compound  symmetry  theory  remark  result
Ca3Rh2Ge4  C2/m  DFT (r2SCAN)  -  average Ca Bader charge 1.38 e; average Rh Bader charge -0.88 e; average Ge Bader charge -0.59 e
ScMgPt2Ga4  Amm2  DFT (r2SCAN)  -  Im ε_inter at ħω = 0.5 eV 60; Im ε_inter at ħω = 0.75 eV 45; Im ε_inter at ħω = 1 eV 39; Im ε_inter at ħω = 1.25 eV 24; Im ε_inter at ħω = 1.5 eV 20; Im ε_inter at ħω = 2 eV 20
ScIrZn  P-62m  DFT (r2SCAN)  -  Im ε_inter at ħω = 3 eV 18; Im ε_inter at ħω = 5 eV 12
Ca2Rh5GaGe2  P4/mbm  DFT (r2SCAN)  -  unscreened Drude plasma energy 2.82 eV; smallest eigenvalue of the unscreened plasma frequency tensor 2.15 eV; lowest plasmon excitation energy 12.52 eV; solar-weighted absorptance of an optically thick sample 47 %; daylight transmission at 10 nm thickness 28 %; hyperbolic spectral bandwidth Δ(ħω) 0.00 eV
Mn4(P4O13)(PO4)(P2O7)  P-1  r2SCAN+U  -  me* at 5° from [111] 2.9 m0; me* at 4° from [10−1] 13 m0; me* at 9° from [1−11] 32 m0
Pd12InGa3  P4/mmm  DFT (r2SCAN)  -  unscreened Drude plasma energy 4.55 eV; smallest eigenvalue of the unscreened plasma frequency tensor 4.15 eV; negative of the ratio of the real to the imaginary part of the permittivity at 633 nm 0.14; solar-weighted absorptance of an optically thick sample 37 %; daylight transmission at 10 nm thickness 16 %; hyperbolic spectral bandwidth Δ(ħω) 0.00 eV
V5Ga4  P6_3/mcm  DFT (r2SCAN)  -  average V Bader charge 0.72 e; average Ga Bader charge -0.90 e
EuCl3·6H2O  P2/c  r2SCAN+rVV10  -  average Eu Bader charge 2.23 e; average O Bader charge -1.24 e; average H Bader charge 0.62 e; average Cl Bader charge -0.73 e
SrSbO2I  Cmcm  DFT (r2SCAN)  -  average atomic basin volume of strontium from Bader analysis 18.3 Å³; average atomic basin volume of antimony from Bader analysis 19.8 Å³; average atomic basin volume of oxygen from Bader analysis 14.8 Å³; average atomic basin volume of iodine from Bader analysis 44.0 Å³
LiPuCl6  P-31m  r2SCAN+rVV10  -  shortest Pu–Cl bond length 2.52 Å; shortest Li–Cl bond length 2.56 Å
Hf2Ti4N3S3  C2/c  DFT (r2SCAN)  -  orbital-resolved DOS at EF for Hf 5d (eV⁻¹ per Hf atom) 0.37; orbital-resolved DOS at EF for Ti 3d (eV⁻¹ per Ti atom) 0.92; orbital-resolved DOS at EF for N 2p (eV⁻¹ per N atom) 0.060; orbital-resolved DOS at EF for S 3p (eV⁻¹ per S atom) 0.088
L21 ErCu2In  -  DFT (r2SCAN)  -  L* (CIELAB colour) 77; CIELAB red-green coordinate a* -6; CIELAB b* 8; colour coordinate C* (CIELAB) 10
Sc3GaO6  Cmc2_1  r2SCAN+SOC  -  energy separation of the spin-split valence bands 0.00 meV; spin splitting of the conduction band 2 meV
Mg4Pd5Zn  P4/mmm  DFT (r2SCAN)  -  average Mg Bader charge 1.58 e; average Pd Bader charge -1.35 e; average Zn Bader charge 0.44 e
Y3NiIr2In3  P-62m  DFT (r2SCAN)  -  average atomic basin volume of yttrium from Bader analysis 15.1 Å³; average atomic basin volume of nickel from Bader analysis 17.9 Å³; average atomic basin volume of iridium from Bader analysis 28.5 Å³; average atomic basin volume of indium from Bader analysis 21.9 Å³
CaMnP2O7  P21/c  r2SCAN+U  -  shortest P–O bond length 1.52 Å; shortest Mn–O bond length 2.16 Å; shortest Ca–O bond length 2.29 Å
Rb3ThU2O9  P3m1  r2SCAN+U  -  shortest U–O bond length 2.07 Å; shortest Th–O bond length 2.28 Å; shortest Rb–O bond length 3.08 Å
C12H8FN3  P-1  r2SCAN+rVV10  -  ∂Eg/∂p -80.9 meV/GPa; calculated derivative of the band gap with respect to ln V 1.03 eV; calculated direct-gap volume deformation potential aV 0.90 eV; K 12.8 GPa
LiPbRhF6  P-31c  DFT (r2SCAN)  -  principal EFG component Vzz at the Rh site -0.61 ×10²¹ V/m²; (Vxx − Vyy)/Vzz at the Rh site 0.00; principal EFG component Vzz at the F site 13.8 ×10²¹ V/m²; (Vxx − Vyy)/Vzz at the F site 0.31
CsTlFe2Br8  P-1  hybrid DFT (HSE06)  -  largest sphere-integrated Fe moment magnitude 3.93 μ_B; largest sphere-integrated Br moment magnitude 0.14 μ_B
Cs2Ba2(CO3)3  I213  r2SCAN+SOC  -  r2SCAN band gap with spin-orbit coupling 5.15 eV
SrMnAsO6  P312  r2SCAN+U  -  modulus of rigidity 43.8 GPa; elastic modulus (E) 116 GPa; Poisson's ratio (μ) 0.33; crystallographic density Dx 4.59 g/cm^3; K 108 GPa; AU 2.0
BaLa2Mn6Si6  I4/mmm  DFT (r2SCAN)  -  magnitude of e²qQ/h at the La site 1.44 MHz; highest nuclear quadrupole resonance frequency of lanthanum 0.308 MHz
YAg2F6  C2/m  DFT (r2SCAN)  elastically unstable  crystallographic density Dx 4.94 g/cm^3
C2H3ClCuN  Pnma  r2SCAN+rVV10  -  crystallographic density Dx 2.41 g/cm^3
PrMo2Si2C  P4/mmm  DFT (r2SCAN)  -  Im ε_inter at ħω = 0.5 eV 44; Im ε_inter at ħω = 0.75 eV 33; Im ε_inter at ħω = 1 eV 30; Im ε_inter at ħω = 1.25 eV 26; Im ε_inter at ħω = 1.5 eV 24; Im ε_inter at ħω = 2 eV 21
Sc2ZnAl2  C2/m  DFT (r2SCAN)  -  volume 19 Å^3/atom
KLi2VCl6  R-3  r2SCAN+U+rVV10  -  average atomic basin volume of potassium from Bader analysis 21.5 Å³; average atomic basin volume of lithium from Bader analysis 3.5 Å³; average atomic basin volume of vanadium from Bader analysis 9.3 Å³; average atomic basin volume of chlorine from Bader analysis 30.5 Å³
Mg2FeTa2O8  C2/c  r2SCAN+U shifted to the HSE06 gap  -  index of refraction along b at a wavelength of 589 nm 2.04; refractive index for 589 nm light polarised at an angle of 36° to the a-axis 2.05; 589 nm refractive index for polarization 37° off the c-axis 2.10
Li2Zn(CO3)2  R-3  DFT (r2SCAN)  -  E_above_hull 19 meV/atom; cohesion energy 5.15 eV per atom; crystallographic density Dx 3.31 g/cm^3
BaHgS2  Pmc2_1  hybrid DFT (HSE06)  -  calculated band gap 2.0 eV
Se3S2  Cc  r2SCAN+rVV10  -  46 component of the elastic stiffness tensor in Voigt notation 2.1 GPa